Simulation summary

tetragonal SrAg$_2$Si$_2$ in I4/mmm by DFT (PBEsol) → unit-cell parameter a 4.342 Å, unit-cell edge length c 10.38 Å, theoretical density 6.105 g cm⁻³, avg. NN distance r$_{NN}$ 2.631 Å [expt.: a = 4.38, c = 10.48 Å (ThCr2Si2 type, X-ray diffraction), density 5.94 g/cm³ (ThCr2Si2 type, X-ray density, X-ray diffraction)]
trigonal ZrWN in P3m1, lattice fixed to that of TiWN by DFT (PBE) → calculated E$_{gap}$ 0.00 eV
tetragonal NiAl in P4/mmm, lattice fixed to that of NiZn by DFT (PBE) → mean density of states in a window of roughly ±0.2 eV centred on E$_F$ 0.516 states/eV per atom, average electron speed at the Fermi level 5.956 10⁵ m/s, highest spin moment of any atom 0.000 μ_B
tetragonal ZrTiW$_2$N$_4$ in I-4m2 by DFT (PBEsol) → softest optical mode frequency at q = 0 (negative if unstable) -193.5 1/cm